rhombohedral Ni3S2, (10-11) face, 8.1-Å-thick slab; r²SCAN; density of states within about 0.2 eV of the Fermi energy: 0.567 states/eV per atom
Mg2NiZnSn2 in R3m, (11-20) surface, 4.4 Å film; LDA; density of states within about 0.2 eV of the Fermi energy: 0.630 states/eV per atom
AgInSn in P3m1, (11-20) surface, 5.2 Å film; r²SCAN (remark: doubtful); density of states within about 0.2 eV of the Fermi energy: 0.359 states/eV per atom
V2CB in P4/mmm, (110) face, 6.3-Å-thick slab; LDA; density of states within about 0.2 eV of the Fermi energy: 0.283 states/eV per atom
Au3Cr in Pm-3m; LDA; density of states within about 0.2 eV of the Fermi energy: 0.549 states/eV per atom; average electron speed at the Fermi level: 4.391 10⁵ m/s; degree of spin polarisation around E_F: 7.07 %; largest atomic spin magnetic moment: 3.651 Bohr magnetons
FeSr2O4, film, in (001) orientation,, roughly 12 angstroms thick, using the ordered phase's crystallographic axes, outermost strontium atoms replaced by magnesium; PBE; density of states within about 0.2 eV of the Fermi energy: 0.179 states/eV per atom; largest atomic spin magnetic moment: 2.609 Bohr magnetons
HfTi3 in Imm2; r²SCAN; density of states within about 0.2 eV of the Fermi energy: 0.906 states/eV per atom; average electron speed at the Fermi level: 3.065 10⁵ m/s
sudovikovite (PtSe2), ultrathin sheet, 4 monolayers; r²SCAN (remark: doubtful); density of states within about 0.2 eV of the Fermi energy: 0.108 states/eV per atom
GaAg2Ba in R-3m, (11-20) face, 6.9-Å-thick slab; PBEsol; density of states within about 0.2 eV of the Fermi energy: 0.621 states/eV per atom
GeSiCSn in R3m, (11-20) face, 5.6-Å-thick slab; optB86b-vdW; density of states within about 0.2 eV of the Fermi energy: 0.443 states/eV per atom
Co3Mn in Pmmm, (110) face, 8.1-Å-thick slab; PBE (remark: doubtful); density of states within about 0.2 eV of the Fermi energy: 1.358 states/eV per atom
B1 CdSe, (001) face, 8.5-Å-thick slab; PBEsol; density of states within about 0.2 eV of the Fermi energy: 0.182 states/eV per atom
Al4CuPt in I422; PBEsol (remark: doubtful: the k-mesh, or the interpolation on it, may be too coarse); density of states within about 0.2 eV of the Fermi energy: 0.398 states/eV per atom
Ni3Cr in P-6m2; r²SCAN; density of states within about 0.2 eV of the Fermi energy: 1.166 states/eV per atom; average electron speed at the Fermi level: 2.884 10⁵ m/s; degree of spin polarisation around E_F: -35.79 %; largest atomic spin magnetic moment: 0.700 Bohr magnetons
rock salt ScS in Fm-3m, (110) face, 7.3-Å-thick slab; BLYP; density of states within about 0.2 eV of the Fermi energy: 0.706 states/eV per atom
Heusler AlMn2V in Fm-3m, (110) face, 4.1-Å-thick slab; r²SCAN (remark: doubtful); density of states within about 0.2 eV of the Fermi energy: 0.549 states/eV per atom; degree of spin polarisation around E_F: -36.23 %; largest atomic spin magnetic moment: 3.020 Bohr magnetons
InBi, (100) film, about 12 Å thick, with As for the outermost Bi; LDA (remark: doubtful); density of states within about 0.2 eV of the Fermi energy: 0.261 states/eV per atom
NiAl in Pmmn, (001) surface, 15.3 Å film; PBE; density of states within about 0.2 eV of the Fermi energy: 0.586 states/eV per atom
Pd4S in P-421c, (100) face, 7.6-Å-thick slab; PBE; density of states within about 0.2 eV of the Fermi energy: 0.670 states/eV per atom
AlGaCu, film, in (110) orientation,, around 8 angstroms thick, outermost aluminum swapped out for zinc; PBE; density of states within about 0.2 eV of the Fermi energy: 0.316 states/eV per atom
SnCuO2 in P4mm, ultrathin sheet, 1L nanosheet; LDA (remark: doubtful); density of states within about 0.2 eV of the Fermi energy: 0.227 states/eV per atom
NiHfSi2 in Pmn21; PBE; density of states within about 0.2 eV of the Fermi energy: 0.281 states/eV per atom
AlBNP in Cm; PBEsol; density of states within about 0.2 eV of the Fermi energy: 0.130 states/eV per atom
Co5Fe2 in C2/m, (100) face, 4.1-Å-thick slab; PBEsol; density of states within about 0.2 eV of the Fermi energy: 0.928 states/eV per atom; degree of spin polarisation around E_F: -66.34 %; largest atomic spin magnetic moment: 2.773 Bohr magnetons
Pb7La3 in Cmmm, (010) face, 13.0-Å-thick slab; PBEsol (remark: doubtful); density of states within about 0.2 eV of the Fermi energy: 0.543 states/eV per atom
bcc In, (111) face, 10.7-Å-thick slab; PBE; density of states within about 0.2 eV of the Fermi energy: 0.513 states/eV per atom
ZnCu4 in I4/m; revPBE; density of states within about 0.2 eV of the Fermi energy: 0.283 states/eV per atom
HfSeTe in P3m1; LDA; density of states within about 0.2 eV of the Fermi energy: 0.249 states/eV per atom; average electron speed at the Fermi level: 4.688 10⁵ m/s
Cd2BaSb2 in P-3m1; PBE+D4 (remark: doubtful); density of states within about 0.2 eV of the Fermi energy: 0.044 states/eV per atom
MoReS2Te2 in Imm2, (110) surface, 15.3 Å film; rev-vdW-DF2; density of states within about 0.2 eV of the Fermi energy: 0.320 states/eV per atom
AlNi2Y2 in Immm, (100) face, 4.1-Å-thick slab; PBEsol; density of states within about 0.2 eV of the Fermi energy: 1.054 states/eV per atom
NiLiOS in R3m; PBEsol; density of states within about 0.2 eV of the Fermi energy: 0.588 states/eV per atom; average electron speed at the Fermi level: 2.736 10⁵ m/s